DFT results

4H-silicon carbide, substitutional Pd impurity at the Si site, lowest-energy configuration for each charge state / DFT (r2SCAN) (remark: not checked against measurements) / minimum principal component of the elastic dipole tensor, charge state +1, Fermi level at the valence band maximum (positive for expansion) 6.6 eV / intermediate principal value of the force dipole tensor (elastic dipole, positive for dilation of the crystal) in the +1 charge state, EF at the valence band top 6.6 eV / P1 in the +1 charge state for EF = Ev (elastic dipole principal values ordered P1 ≥ P2 ≥ P3, positive for dilatation of the crystal) 11.1 eV
ferroelectric orthorhombic hafnia, substitutional N impurity at the O site complexed with an O vacancy, lowest-energy configuration for each charge state / hybrid DFT (HSE06) (remark: not checked against measurements) / minimum principal component of the elastic dipole tensor, charge state -1, Fermi level at the valence band maximum (positive for expansion) -1.2 eV / intermediate principal value of the force dipole tensor (elastic dipole, positive for dilation of the crystal) in the -1 charge state, EF at the valence band top -0.3 eV / P1 in the -1 charge state for EF = Ev (elastic dipole principal values ordered P1 ≥ P2 ≥ P3, positive for dilatation of the crystal) 4.1 eV
diamond cubic Si [Fd-3m], B on Si's site next to interstitial H, in its lowest form at each charge / DFT (r2SCAN) / algebraically smallest eigenvalue of Pij, the elastic dipole tensor, in the 0 charge state (positive if the crystal expands) -6.2 eV / P2 (q = 0), elastic dipole tensor eigenvalue with P1 ≤ P2 ≤ P3 (positive for expansion) -6.2 eV / largest principal value of the elastic dipole tensor in charge state 0 (positive for lattice expansion) -0.2 eV